DFT results

| Compound | Space group | Method | Remark | Net moment [μB per atom] |
|---|---|---|---|---|
| Os2Sc3Tl | No. 123 | r²SCAN | - | 0.00 |
| Pb7MgZr8O24 | P1 | B3LYP | - | 0.00 |
| Hf7WO16 | Fm-3m | r²SCAN | - | 0.00 |
| Mo5Ta7 | No. 123 | r²SCAN | - | 0.00 |
| Pd3AuBi8 | R-3 | r²SCAN | - | 0.00 |
| CuAl2-type NiZr2 | - | r2SCAN+rVV10 | - | 0.00 |
| CsSe3Te | No. 14 | r²SCAN | - | 0.00 |
| Al8Ge7SiO28 | P1 | HSE | - | 0.00 |
| Fe6InN2Zn | No. 225 | GGA-PBEsol | - | 0.96 |
| NiO8V3 | No. 1 | r2SCAN+U | the magnetic order is undecided | 0.25 |
| Cu5O2(PO4)2 | P-1 | r2SCAN+U+rVV10 | - | 0.00 |
| BaCaGe | Pnma | r2SCAN+rVV10 | - | 0.00 |
| PtSc2Si | No. 38 | r2SCAN+rVV10 | - | 0.00 |
| La3MgO | No. 221 | r²SCAN | - | 0.00 |
| lithium calcium silicate | No. 31 | r2SCAN+rVV10 | - | 0.00 |
| AlB15Co8O32 | No. 1 | r2SCAN+U | - | 0.00 |
| CaSbSr | No. 139 | r2SCAN+rVV10 | - | 0.00 |
| Cu3Th | No. 59 | r²SCAN | - | 0.00 |
| Fe3Mn | No. 123 | r²SCAN | - | 0.00 |
| ThTi2O6 | C2/c | r²SCAN | - | 0.00 |
| calcium titanate | No. 148 | r2SCAN+U | - | 0.00 |
| PdTiZr | No. 129 | r²SCAN | - | 0.00 |
| Cu2Pd3Sr | No. 191 | r2SCAN+rVV10 | - | 0.00 |
| Y3Ga3Al | C2/m | r²SCAN | the magnetic order is undecided | 0.18 |
| AlCa3N3 | No. 176 | r²SCAN | - | 0.00 |
| GeMgZn | No. 129 | GGA-PBEsol | - | 0.00 |
| ScSe8Zr4 | No. 166 | r²SCAN | - | 0.00 |
| Cu2HgSnTe2Se2 | C2 | r2SCAN+rVV10 | - | 0.00 |
| C4ScTi3 | No. 221 | r²SCAN | - | 0.00 |
| B2Rh5Sc3 | No. 127 | r²SCAN | - | 0.00 |
| epsilon-hafnium dihydride | No. 139 | r²SCAN | - | 0.00 |
| AlEr4S2 | No. 63 | r²SCAN | 4f moments left out | 0.00 |